{"compound": "cubic TiRu(100) on a trigonal CaMg2Bi2(10-11) substrate", "method": "r²SCAN+rVV10", "shortest distance across [Å]": 2.53, "interface dipole [eV]": 0.794}
{"compound": "Fm-3m ScB12(100) on P21/c TaON(100)", "method": "r²SCAN+rVV10", "shortest distance across [Å]": 1.39, "interface dipole [eV]": -0.329}
{"compound": "hexagonal Be(0001) on a tetragonal SnO(001) substrate", "method": "r²SCAN+rVV10", "shortest distance across [Å]": 2.50, "interface dipole [eV]": 1.60}
{"compound": "monoclinic TaSb2(001) on a cubic Rb2Te(111) substrate", "method": "r²SCAN+rVV10", "shortest distance across [Å]": 3.07, "interface dipole [eV]": 2.36}
{"compound": "tetragonal Cu2HgSiTe4(103) on a cubic Si(100) substrate, fit 2", "method": "r²SCAN+rVV10", "shortest distance across [Å]": 2.20, "interface dipole [eV]": -0.469}
{"compound": "Cmcm BaPd(010) on P21/c ZrO2(110)", "method": "r²SCAN+rVV10", "shortest distance across [Å]": 2.59, "interface dipole [eV]": -0.444}
{"compound": "Fm-3m Pt(111) on Cmc21 Zn2PN3(100)", "method": "r²SCAN+rVV10", "shortest distance across [Å]": 2.18, "interface dipole [eV]": 1.64}
{"compound": "I4/mmm WSi2(110) on Cmc21 Bi2GeO5(100)", "method": "r²SCAN+rVV10", "shortest distance across [Å]": 1.75, "interface dipole [eV]": 0.312}